When stannite-type Cu2HgSiTe4 ((110) in-plane biaxial strain of +2%) is calculated with HISS+SOC, the computed Eg is 0.75 eV.
When monoclinic Zn3AsCl2I [Pm, #6] is calculated with r²SCAN, the low-frequency dielectric constant is 9.0.
We ran PET-MAD-S 1.6 (machine-learned potential) on orthorhombic PdGeTe [Pmn21, #31] and found that its ΔHf is -0.32 eV per atom.
When monoclinic CdZn3Se2STe [Cm, #8] is calculated with r²SCAN (remark: without LO-TO splitting), the highest optical phonon frequency at Γ is 269 cm^-1.
We ran r²SCAN on hexagonal Co3N [P6322, #182] (under uniaxial strain of +1.5% in the [0001] direction, other dimensions fixed) (remark: without LO-TO splitting) and found that its highest optical phonon frequency at Γ is 538 cm^-1.
When tetragonal ZrVBi [I4/mmm, #139] is calculated with HSE06, the computed Eg is 0.00 eV.
We ran r²SCAN+D3(BJ) on orthorhombic Nb5Ag [Cmmm, #65] and found that its average volume per atom is 17.5 Å^3/atom.
When zinc blende SiGe ((110) in-plane biaxial strain of +2%) is calculated with SevenNet-0 (machine-learned potential), the strain energy Es is 6.692 meV per atom and the average in-plane stress (tensile positive) is 2.415 GPa.
We ran LDA on tetragonal Ag2CdPbO4 [I-42m, #121] and found that its density of states within about 0.4 eV of the Fermi energy is 0.420 states/eV per atom.
When monoclinic CsRbAuSb [P21/m, #11] is calculated with r²SCAN, the mass density is 5.530 g/cm³, the mean nearest-neighbour distance is 3.164 Å, the unit-cell edge length a is 6.486 Å, the lattice parameter b is 7.163 Å, the unit-cell edge length c is 7.445 Å and the lattice parameter β (conventional cell) is 111.1 °.
We ran SCAN0 on monoclinic MoW3O12 [Pm, #6] ((001) in-plane biaxial strain of -0.8%) and found that its computed direct band gap is 3.708 eV.
When monoclinic LaYLuF3Br6 [Cm, #8] is calculated with optPBE-vdW (remark: doubtful), the directional harmonic mean hole mass ⟨1/mh*⟩⁻¹ is 2.058 m_e.
When monoclinic Y2O3 is calculated with SevenNet-0+D3(BJ) (machine-learned potential), the ΔHf is -3.64 eV per atom. In experiments on Y2O3 (Ia-3), the formation enthalpy is -1908.5 kJ/mol, or -3.9561 eV/atom.
When HP3-SiS2 (-3% axial strain in the [001] direction) is calculated with HSEsol, the computed Eg is 4.18 eV.
We ran r²SCAN on orthorhombic Ta6VCr2Co3 [Immm, #71] (remark: doubtful) and found that its lowest zone-center optical phonon frequency (negative if imaginary) is 96.77 cm^-1.
We ran LDA on Hg3ZnTe4 [I-42m] and found that its polycrystalline shear modulus in the Voigt-Reuss-Hill approximation is 17.03 GPa, its E_Hill is 45.74 GPa, its elastic stiffness c11 is 62.04 GPa, its elastic stiffness c12 is 41.74 GPa, its elastic stiffness c13 is 41.77 GPa and its elastic stiffness c33 is 61.61 GPa.
We ran PET-OMat-S (machine-learned potential) on trigonal MnHgSeTe [P3m1, #156] (remark: not the ground state) and found that its bulk modulus is 38 GPa.
When orthorhombic Cs4Na2Li2TeSe3 [Fmm2, #42] (under 3 GPa) is calculated with MS-PBEl, the computed direct band gap is 2.966 eV.
When Ca2AgPt3 [R-3m] is calculated with PET-OMat-S (machine-learned potential), the average volume per atom is 19.7 Å^3/atom.
When monoclinic PbCd3TeSSe2 [Cm, #8] is calculated with PBEsol, the ΔHf is -0.45 eV per atom.
When In2SbSe [P4/mmm] is calculated with r²SCAN (remark: without LO-TO splitting), the highest optical phonon frequency at Γ is 164 cm^-1.
When orthorhombic TaVPt6 [Cmmm, #65] is calculated with rSCAN (remark: doubtful: it includes the strain energy of another functional's geometry), the ΔHf is -0.63 eV per atom.
We ran r²SCAN+SOC on trigonal Ta2Nb2CN [P3m1, #156] and found that its average volume per atom is 13.7 Å^3/atom.
When Y2CrN [R-3m] is calculated with PBEsol, the net magnetization is 0.81 Bohr magnetons per atom.